First-principles data

Y2Sc4InN7 (space group C2/m), neutral Y vacancy, 42-atom cell
functional: r2SCAN
average outward movement of the atoms coordinating the defect site: 0.127 Å
largest atomic shift in the host crystal: 0.136 Å

Mg₂CdZnSe₄ (magnesium cadmium zinc selenide) (space group P3m1), neutral V_Cd, 32-atom host supercell
functional: r2SCAN
average outward movement of the atoms coordinating the defect site: -0.153 Å
largest atomic shift in the host crystal: 0.175 Å

RbNa5As2 (space group Immm), neutral As vacancy, 32-atom cell
functional: r2SCAN
average outward movement of the atoms coordinating the defect site: 0.171 Å
largest atomic shift in the host crystal: 0.342 Å

Cd3Hg3S5Se (space group P1), neutral Cd vacancy (site 3 of 3), 36-atom cell
functional: r2SCAN
average outward movement of the atoms coordinating the defect site: -0.120 Å
largest atomic shift in the host crystal: 0.188 Å

PdBiTe (palladium bismuth telluride) (space group P2₁3), neutral V_Te, 24-atom host supercell
functional: r2SCAN
average outward movement of the atoms coordinating the defect site: -0.082 Å
largest atomic shift in the host crystal: 0.487 Å

NiCu intermetallic (space group P6₃/mmc), neutral Cu_Ni, 36-atom host supercell
functional: r2SCAN
average outward movement of the atoms coordinating the defect site: 0.011 Å
largest atomic shift in the host crystal: 0.015 Å

YB (yttrium boride) (space group R3̄m), neutral V_Y, 28-atom host supercell
functional: r2SCAN
average outward movement of the atoms coordinating the defect site: 0.025 Å
largest atomic shift in the host crystal: 0.071 Å

alpha-B2O3 (space group P3121), neutral O vacancy (site 2 of 2), 45-atom cell
functional: r2SCAN
average outward movement of the atoms coordinating the defect site: -0.291 Å
largest atomic shift in the host crystal: 0.347 Å

Al2BAs3 (space group I-4m2), neutral Al vacancy, 30-atom cell
functional: r2SCAN
average outward movement of the atoms coordinating the defect site: -0.247 Å
largest atomic shift in the host crystal: 0.341 Å

SrFe₂PAs (space group I4mm), neutral V_Sr, 25-atom host supercell
functional: r2SCAN
average outward movement of the atoms coordinating the defect site: -0.018 Å
largest atomic shift in the host crystal: 0.129 Å

TaVMo₈Si₆ (tantalum vanadium molybdenum silicide) (space group C2), neutral Va_Si (next to 8 Mo and 2 Si), 32-atom host supercell
functional: r2SCAN
average outward movement of the atoms coordinating the defect site: -0.026 Å
largest atomic shift in the host crystal: 0.105 Å

Sc₁₀Ge₄N₃ (space group I4/mmm), neutral V_N (site 1 of 2), 34-atom host supercell
functional: r2SCAN
average outward movement of the atoms coordinating the defect site: 0.021 Å
largest atomic shift in the host crystal: 0.047 Å

In₄Al₃P₆As (space group R3m), neutral P_In (site 2 of 4), 42-atom host supercell
functional: r2SCAN
average outward movement of the atoms coordinating the defect site: -0.088 Å
largest atomic shift in the host crystal: 0.166 Å

MoPd12 (space group Im-3), neutral Mo-on-Pd antisite, 26-atom cell
functional: r2SCAN
average outward movement of the atoms coordinating the defect site: -0.032 Å
largest atomic shift in the host crystal: 0.064 Å

Ti₅Nb₅Mo₂ intermetallic (space group C2/m), neutral Ti_Nb (next to 4 Nb and 10 Ti), 36-atom host supercell
functional: r2SCAN
average outward movement of the atoms coordinating the defect site: 0.004 Å
largest atomic shift in the host crystal: 0.035 Å

TiNbWN₃ (titanium niobium tungsten nitride) (space group P6̄), neutral V_Nb, 36-atom host supercell
functional: r2SCAN
average outward movement of the atoms coordinating the defect site: 0.089 Å
largest atomic shift in the host crystal: 0.166 Å

Li₈TeSe₃O₁₆ (space group P2), neutral V_Li (site 3 of 5), 28-atom host supercell
functional: HSE06
remark: doubtful: the cell, or its vacuum, may be too small for this result
average outward movement of the atoms coordinating the defect site: 0.099 Å
largest atomic shift in the host crystal: 0.209 Å

AgCu₂BiF₈ (silver copper bismuth fluoride) (space group I4̄), neutral V_F (site 1 of 2), 24-atom host supercell
functional: r2SCAN
average outward movement of the atoms coordinating the defect site: 0.045 Å
largest atomic shift in the host crystal: 1.065 Å

FePd₂Au intermetallic (space group P4/mmm), neutral V_Fe, 32-atom host supercell
functional: PBEsol
average outward movement of the atoms coordinating the defect site: -0.027 Å
largest atomic shift in the host crystal: 0.080 Å

ScNbRuRh intermetallic (space group F4̄3m), neutral Sc_Ru, 32-atom host supercell
functional: r2SCAN
average outward movement of the atoms coordinating the defect site: 0.070 Å
largest atomic shift in the host crystal: 0.079 Å

Sn₅Ge₂Si₅ (space group P1), neutral V_Ge (next to 2 Si and 2 Sn), 24-atom host supercell
functional: r2SCAN
average outward movement of the atoms coordinating the defect site: -0.389 Å
largest atomic shift in the host crystal: 0.664 Å

TiPt₃Se₈ (titanium platinum selenide) (space group P3̄m1), neutral Se_Pt (site 2 of 2), 36-atom host supercell
functional: r2SCAN+D3(BJ)
average outward movement of the atoms coordinating the defect site: 0.129 Å
largest atomic shift in the host crystal: 0.141 Å

TiCoNi4Al4 (space group P1), neutral Ni vacancy (next to 6 Al and 2 Ti), 30-atom cell
functional: r2SCAN
average outward movement of the atoms coordinating the defect site: -0.051 Å
largest atomic shift in the host crystal: 0.110 Å

La2Pt3NiGa4 (space group P-4m2), neutral Ni-on-Pt antisite (4-fold site), 30-atom cell
functional: r2SCAN
average outward movement of the atoms coordinating the defect site: -0.128 Å
largest atomic shift in the host crystal: 0.147 Å

YAu₂GaAl intermetallic (space group P4/nmm), neutral V_Ga, 30-atom host supercell
functional: r2SCAN
average outward movement of the atoms coordinating the defect site: -0.178 Å
largest atomic shift in the host crystal: 0.189 Å

Y2Cr2CSi2 (space group C2/m), neutral Si vacancy, 28-atom cell
functional: r2SCAN
average outward movement of the atoms coordinating the defect site: 0.019 Å
largest atomic shift in the host crystal: 0.109 Å

MoAl12 (space group Im-3), neutral Al-on-Mo antisite, 52-atom cell
functional: r2SCAN
average outward movement of the atoms coordinating the defect site: 0.080 Å
largest atomic shift in the host crystal: 0.084 Å

NiAl6 (space group R-3), neutral Ni-on-Al antisite, 63-atom cell
functional: r2SCAN
average outward movement of the atoms coordinating the defect site: -0.068 Å
largest atomic shift in the host crystal: 0.182 Å

BaIr₂O₆ (barium iridium oxide) (space group P3̄1m), neutral V_O, 27-atom host supercell
functional: r2SCAN
average outward movement of the atoms coordinating the defect site: -0.039 Å
largest atomic shift in the host crystal: 0.233 Å

Sc₂CuGa₂ intermetallic (space group P4/mbm), neutral V_Cu, 30-atom host supercell
functional: r2SCAN
average outward movement of the atoms coordinating the defect site: -0.032 Å
largest atomic shift in the host crystal: 0.145 Å

UGeTe (space group I4/mmm), neutral V_Te, 30-atom host supercell
functional: PBEsol
average outward movement of the atoms coordinating the defect site: -0.012 Å
largest atomic shift in the host crystal: 0.136 Å

Zr₂TiNb₃N₆ (zirconium titanium niobium nitride) (space group P3m1), neutral Ti_Nb (site 2 of 3), 48-atom host supercell
functional: r2SCAN
average outward movement of the atoms coordinating the defect site: -0.014 Å
largest atomic shift in the host crystal: 0.030 Å